First-principles data

the aqueous cleavage of the Ga-N bond of GaF2(H2O)-NHGa(OH)2(H2O) (a cluster model of GaN) by HF with H3O⁺, 3 further explicit waters, etchant at 1 mol/L, its parts already together, a path on which the metal first binds the new group | LC-ωPBE-D3(BJ)/SMD//B3LYP-D4 (remark: this method missed its lab check; the metal has fewer neighbors than in many solids, so may react far more easily than its film; the metal may hold too few waters; ωB97M-V's barriers on metals are below measured ones; forms with a further bridge, which can be much lower, were left out) | overall free-energy barrier ΔG‡ (25 °C, largest climb from the reactants or any earlier minimum) 66.3 kJ/mol | log₁₀(k_TST/s⁻¹) per bond (25 °C, [preassociated etchant] = 1 M) 1.2
Ga7AlAs8 in F-43m, #216, Zr_Al, an ordered alloy | r2SCAN with HSE06 band edges (remark: spin-orbit coupling matters here, and is left out; less sure for a partly filled d or f shell; this method missed its lab check) | donor level (+1/0) above Ev 1.12 eV | donor level (+1/0) below Ec 0.36 eV
reconstructed hydroxylated tetragonal SrTiO3(001), SrO-terminated, with OH bridging two Sr and lattice OH, after adsorbing 3.3 HF per nm², 1.21 nm² cell | r2SCAN+rVV10 (remark: from a provisional projection) | mean H-O ICOHP for added hydrogen bonded to 1 O -8.98 eV | ICOBI bond index of the H–O bonds, averaged over added H with O coordination number 1 0.71
alpha-quartz silicon(IV) oxide in P3_221, #154, C_Si–Zr_Si center, charge +1, spin 1/2, about C1 symmetry, nucleus: O with 1 C at 1.30 Å and 1 Si at 1.69 Å, 2.74 Å from the atom with the most spin | r2SCAN on HSE06 geometries (remark: in a test radical the isotropic part was over 25% off the all-electron value) | ¹⁷O isotropic hyperfine coupling constant -10.9 MHz | axial component of the ¹⁷O hyperfine tensor, (A∥ − A_iso)/2 -2.67 MHz
wurtzite GaN with Li on 8.33% of the cation sites and Si on 16.7% of the cation sites, stress-free, one quasi-random Ga36Si8Li4N48 cell, uniform polarization reversal through the layered hexagonal structure | r2SCAN+rVV10 | transition-state cell volume normalised by the number of cation sites 21.18 Å3 | lattice parameter ratio c/a of the transition-state structure 1.394 | calculated bandgap energy (at the transition state) 1.4 eV
pristine Co(0001), gain peak (mostly the antisymmetric C-H stretch of CH3 bonded to C) in the infrared difference spectrum (after less before, reacting groups only, field normal to the surface, 20 cm-1 line width) of the step EtSH → SEt* + H* (EtSH dissociates at a bond to H), 0.8 nm² cell | r2SCAN+rVV10 (remark: not checked against measurements; the product may have lower forms) | height-matched single-line IR intensity gained per simulation cell 9.8 km/mol
gaseous AlMe2(CH2Ph), name: (benzyl)dimethylaluminium | G0W0@ωB97X-D3(BJ)//ωB97X-D3(BJ) (remark: not checked against measurements) | binding energy of the occupied level numbered 2 from the HOMO, degenerate sets counted once 9.2 eV | binding energy of the occupied level numbered 3 from the HOMO, degenerate sets counted once 10.1 eV | binding energy of the occupied level numbered 4 from the HOMO, degenerate sets counted once 10.4 eV | binding energy of the occupied level numbered 5 from the HOMO, degenerate sets counted once 12.0 eV | binding energy of the occupied level numbered 6 from the HOMO, degenerate sets counted once 12.3 eV | binding energy of the occupied level numbered 7 from the HOMO, degenerate sets counted once 13.5 eV
anatase TiO2 with 1 In for Ti and 1 Ta for Ti in 16 formula units, lowest arrangement found, stress-free, space group Pm, the ideal anatase cell's axes a ≤ b, single domain at 0 K and fixed strain | r2SCAN+rVV10 with PBEsol's Born charges and ε∞ (remark: this method missed its lab check; functionals disagree on whether it's polar) | mean static dielectric constant ε0 59.1 | static κ along the a axis 86.8 | b-axis static k value 65.1 | static permittivity parallel to the c axis 25.3
clean RuO2(110) surface, ordered monolayer of the alcohol C12H26O (R-OH → RO* + H*, R = dodecyl, H* on a surface anion) | rev-vdW-DF2 (remark: this kind of calculation missed its lab check; r2SCAN+rVV10's magnetism here may be an artefact; at one density or more, protons moved, so the layer isn't quite the equation's product; at one density or more, without spin, though the layer may be magnetic) | grafting density σ with minimum energy per molecule (σ = 2.55, 3.4 or 5.1) 2.55 molecules/nm²
polar o-HfO2 co-doped on the cation sublattice with La (3.12%) and P (3.12%), stress-free, one quasi-random Hf30LaPO64 cell, single domain, axis 1 the long one and 3 along the polarization as counted from fluorite | PBEsol (remark: not checked against measurements) | stiffness matrix element C44 84 GPa | stiffness matrix element C55 77 GPa | stiffness matrix element C66 114 GPa
CH3CH2OH(a) → CH2CH2OH(a) + H(a) on Rh(111) precovered with 1.3 hexafluoroacetylacetonato ligands/nm², 1.57 nm² cell, hfac: hexafluoroacetylacetonate | RPBE//rev-vdW-DF2 (remark: the clean surface's cell may differ in width) | transition-state destabilization relative to the clean surface, both energies referenced to the gas (positive = less stable) -0.25 eV
InGaAs2, recoiling In atom, CuAu-ordered zinc blende structure, bonded to 4 As, 144-atom cell at 0 K, kicked along [-0.48 -0.73 1], 14° from pointing at a bonded neighbour, on a line that passes 0.6 Å from the As atom 2.5 Å ahead, one trajectory after a recoil of 10.9 eV | r2SCAN molecular dynamics | ΔE_pot at 7.85 fs (relative to the pristine crystal) 0.65 eV | ΔE_pot at 10.56 fs (relative to the pristine crystal) 1.26 eV | ΔE_pot at 16.32 fs (relative to the pristine crystal) 3.15 eV | ΔE_pot at 23.13 fs (relative to the pristine crystal) 4.84 eV | ΔE_pot at 34.17 fs (relative to the pristine crystal) 3.17 eV | ΔE_pot at 50.65 fs (relative to the pristine crystal) 3.09 eV
α-aluminum(III) oxide in R-3c, #167, C_O–Ga_Al center, charge +3, spin 1/2, about C1 symmetry, nucleus: C with 2 O at 1.40 to 1.42 Å, 1 Ga at 2.12 Å and 1 Al at 2.16 Å, part of the defect and with the most spin | DD-PBE0 on HSE06 geometries | isotropic ¹³C hyperfine coupling constant 102 MHz | axial component b of the carbon-13 hyperfine tensor (A∥ = a + 2b) 70.3 MHz | spin density integrated over the atom's Voronoi cell 0.599 electrons
Nb4N3 in I4/mmm, #139, Cr_Nb, the lowest of the inequivalent sites | PBEsol on r2SCAN geometries (remark: not checked against measurements) | Cr impurity formation energy, referenced to bulk Cr and bulk Nb 1.62 eV
amorphous oxide of In and Zn in the atomic ratio 1:2, Zn atom (bonded to 4 O; 3.85 Å from the defect) at an O vacancy (charge 0; the missing O was bonded to 1 In and 3 Zn; nearest metals Zn at 1.6 Å, In at 1.6 Å, Zn at 2.2 Å, Zn at 2.8 Å and In at 3.3 Å) | HSE06 on r2SCAN geometries (remark: such values missed their lab check; a learned potential made the glass; it may ionize in a larger cell) | C_Q(⁶⁷Zn) -21.4 MHz
wurtzite GaN in P63mc, Mg on Ga's site next to Mn on Ga's site, charge 0, spin 3/2, about Cs symmetry, nucleus: Ga with 4 N at 1.94 to 1.95 Å, 3.22 Å from the atom with the most spin, mean of 2 alike | r2SCAN on HSE06 geometries | nuclear quadrupole coupling constant (NQCC) of gallium-69 4.96 MHz | spin density integrated over the atom's Voronoi cell 0.014 electrons
amorphous oxide of Ga and Zn in the atomic ratio 1:1, O atom (bonded to 1 Ga and 2 Zn; 2.54 Å from the defect) at interstitial H (charge -1; as H on metal; nearest metals Zn at 1.7 Å, Zn at 1.8 Å, Zn at 2.3 Å, Zn at 2.4 Å and Zn at 2.7 Å) | LAK on r2SCAN geometries (remark: such values missed their lab check; a learned potential made the glass; usually not the lowest form at this charge; includes a lasting rearrangement of the glass) | ¹⁷O quadrupolar coupling constant C_Q -4.30 MHz
N2H4* → NH2NH* + H* on Cp-precovered Ru(10-15) (1.8 Cp/nm²), 1.69 nm² cell | harmonic transition-state theory on r2SCAN+rVV10//rev-vdW-DF2 (remark: the same calculation in rev-vdW-DF2 missed its lab check on clean surfaces' barriers; any barrier to entering the layer is left out) | common logarithm of the reaction probability per surface collision from the gas phase at 300 °C, layer blocking not included 0.0
zirconium(III) nitride in Fm-3m, #225, Ge interstitial migration | PBEsol on r2SCAN geometries (remark: not checked against measurements) | 3D migration barrier 3.12 eV | solution energy at the highest saddle point, relative to bulk Ge 11.31 eV
In_5 supported on the 0.5 ML (2×1) phase of O chemisorbed in the threefold hollows of W(110), lowest form found, unreacted with the surface | r2SCAN+rVV10 (remark: this method missed its lab check; a larger cell may hold a lower, longer shape; the flat form isn't level) | cluster binding energy per atom vs. separated adatoms on the surface (positive = bound) 0.03 eV | ΔE for detaching one adatom to infinite separation on the surface -0.08 eV | Eb/n relative to isolated gas-phase atoms (positive = bound) 2.78 eV | energy cost of dividing into two surface-bound clusters with 3 and 2 atoms -0.26 eV
the gas-phase dissociation Cu(nacnac)(C2H4) → Cu(C2H4) + nacnac, nacnac: N,N'-dimethyl-2,4-pentanediiminato | PBE0-D3(BJ)//ωB97X-D3(BJ) (remark: not checked against measurements) | 0 K bond dissociation energy 4.58 eV
the aqueous cleavage of the Si-O bond of Si(OH)2-O in the ring Si(OH)2O(SiH2O)2 (a cluster model of strained SiO2) by HO2⁻ (keeping its O-O bond), 3 further explicit waters, etchant at 1 mol/L, associative path | r2SCAN-D4/SMD//B3LYP-D4 (remark: this method missed its lab check; the change with temperature is unreliable) | log10 of the Eyring rate constant per bond (s⁻¹) at 80 °C and 1 M etchant 4.8
bare Ge(100), with buckled dimers (p(2×2)), C atom (bonded to 2 H, C and Al; one of 3 alike) of intact adsorbed AlEt3, coverage 0.78 per nm² | HSE06 ΔSCF on r2SCAN+rVV10 geometries (remark: not checked against measurements; at best metastable, as a reacted form is lower) | ΔBE(C 1s) vs. C bonded to 2 H, C and Al in AlEt3(g) -1.74 eV
OH⁻ attack on a Zn(OH)(H2O)2-SeH cluster representing ZnSe with Zn–Se bond rupture in aqueous medium, 3 further explicit waters, etchant at 1 mol/L, hydrolysis | ωB97M-V/C-PCM//B3LYP-D4 (remark: this method missed its lab check; the change with temperature is unreliable; the metal has fewer neighbors than in many solids, so may react far more easily than its film; the metal may hold too few waters; ωB97M-V's barriers on metals are below measured ones) | log10 of the Eyring rate constant per bond (s⁻¹) at 80 °C and 1 M etchant 6.8